DFT results

crystal, method, Si-F bond length in the transition state (breaking bond) [Å], "transition-state imaginary-mode wavenumber with immobile slab atoms, sign dropped [cm⁻¹]", Bader charge on the adsorbate in the transition state (net) [e], zero-point energy correction to the forward activation energy [eV]
surface reaction SiFN(CH3)2_ads → SiN(CH3)2_ads + F_ads on tetragonal MoSi2(110) terminated by both Mo and Si atoms, rev-vdW-DF2, 1.84, 151, -0.43, -0.05